DFT results

| Crystal | Symmetry | Functional | Result |
|---|---|---|---|
| ordered Zr0.25Ti0.75Sb0.5As0.5 | P3m1 | DFT (r2SCAN) | minimum titanium–arsenic bond distance d_min 2.54 Å; minimum zirconium–arsenic bond distance d_min 2.67 Å; minimum titanium–antimony bond distance d_min 2.82 Å |
| CdTe | R-3m | r²SCAN+rVV10 | minimum cadmium–tellurium bond distance d_min 2.83 Å |
| SnPaGaO6 | P-31c | DFT (r2SCAN) | minimum gallium–oxygen bond distance d_min 1.99 Å; minimum tin–oxygen bond distance d_min 2.06 Å; minimum protactinium–oxygen bond distance d_min 2.20 Å |
| C11H9F2N5OS | P-1 | r²SCAN+rVV10 | minimum hydrogen–nitrogen bond distance d_min 1.02 Å; minimum carbon–hydrogen bond distance d_min 1.08 Å; minimum carbon–oxygen bond distance d_min 1.24 Å; minimum carbon–nitrogen bond distance d_min 1.30 Å; distance between nearest nitrogen atoms 1.30 Å; minimum carbon–fluorine bond distance d_min 1.35 Å |
| NbLa2O5 | I4/m | DFT (r2SCAN) | minimum niobium–oxygen bond distance d_min 1.93 Å; minimum lanthanum–oxygen bond distance d_min 2.42 Å |
| In10NiLa2 | I4/mmm | DFT (r2SCAN) | distance between nearest indium atoms 2.71 Å; minimum nickel–indium bond distance d_min 2.76 Å; minimum lanthanum–indium bond distance d_min 3.48 Å |
| SrLaPt2 | Amm2 | DFT (r2SCAN) | distance between nearest platinum atoms 2.92 Å; minimum lanthanum–platinum bond distance d_min 3.08 Å; minimum strontium–platinum bond distance d_min 3.09 Å |
| CaEu2Ag3Pb3 | P-6m2 | DFT (r2SCAN) | minimum silver–lead bond distance d_min 2.85 Å; minimum calcium–lead bond distance d_min 3.30 Å; minimum europium–silver bond distance d_min 3.32 Å |
| C13H13N3O | Pc | r²SCAN+rVV10 | minimum hydrogen–nitrogen bond distance d_min 1.02 Å; minimum carbon–hydrogen bond distance d_min 1.08 Å; minimum carbon–oxygen bond distance d_min 1.23 Å; minimum carbon–nitrogen bond distance d_min 1.34 Å; distance between nearest carbon atoms 1.38 Å |
| Sc2Cd3Ge3O12 | Ia-3d | DFT (r2SCAN) | minimum germanium–oxygen bond distance d_min 1.76 Å; minimum scandium–oxygen bond distance d_min 2.09 Å; minimum cadmium–oxygen bond distance d_min 2.40 Å |
| Au2Pd5Fe | I4/mmm | DFT (r2SCAN) | minimum iron–palladium bond distance d_min 2.78 Å; minimum palladium–gold bond distance d_min 2.78 Å; distance between nearest palladium atoms 2.78 Å |
| Er3NdK4Se8 | R-3m | r²SCAN+rVV10 | minimum erbium–selenium bond distance d_min 2.85 Å; minimum neodymium–selenium bond distance d_min 2.94 Å; minimum potassium–selenium bond distance d_min 3.21 Å |